Computed values

crystal; symmetry; case; theory; remark; formation energy per atom [eV per atom]
SiIn; I-4m2; -; PET-OMat-S (machine-learned potential); -; 0.43
Fe2CoNi9; P4/mmm; -; r2SCAN; doubtful: it includes the strain energy of another functional's geometry; -0.07
Ti4Ag3AuCd8; I4/mmm; -; MACE-MPA-0 (machine-learned potential); -; 0.03
Ge2H7N3O2; P-1; -; SevenNet-l3i5+D3(BJ) (machine-learned potential); -; -0.11
La3ScBiSb3; Amm2; -; GAM; -; -0.63
Ag4IrNiAl6; P4mm; -; r2SCAN+rVV10; -; -0.26
copper aluminum selenide (CuAlSe2); Pmn2_1; -; HSE06; doubtful: it includes the strain energy of another functional's geometry; -0.72
BaScB2O6; R-3; -; MACE-MPA-0 (machine-learned potential); -; -2.90
CaPt2GeSi; P4/nmm; -; rVV10; -; -0.82
IrCo3Ag; R3m; -; vdW-DF-cx; doubtful: it includes the strain energy of another functional's geometry; 0.25
Fe5BSi2; I4/mcm; -; PET-OMat-S (machine-learned potential); -; -0.34
ordered Ge0.875Si0.125; P-43m; -; MACE-MPA-0 (machine-learned potential); -; 0.00
Pb2Sn2HgS5; Cm; -; PBEsol; -; -0.42
Ni12AlSb3; P4/mmm; -; LDA; doubtful: it includes the strain energy of another functional's geometry; -0.26
C14N2H6TeSe; P1; -; rVV10; doubtful: the cell isn't fully relaxed; 0.06
Co2RuAl4; R3m; -; HSE06; doubtful: it includes the strain energy of another functional's geometry; -0.17
namansilite (NaMnSi2O6); -; spin-polarized, FM; BLYP; doubtful: it includes the strain energy of another functional's geometry; -2.44
Na2PdBr6; R-3; -; PET-OMat-S+D3(BJ) (machine-learned potential); -; -1.11
Nb2MnPd9; P4/mmm; -; PET-OMat-S (machine-learned potential); -; -0.37
Ca2LaYMg4Si4; C2/m; -; MACE-MPA-0 (machine-learned potential); -; -0.41
TiSnNbS6; P-31c; -; r2SCAN+rVV10; -; -1.07
ordered Hf0.75Zr0.25Fe; P4/mmm; -; PBEsol; -; -0.34
Sc2CuO4; I4/mmm; -; MACE-MPA-0 (machine-learned potential); -; -2.66
Cr3Mo3Ge2; R32; -; MS-B86bl; -; -0.07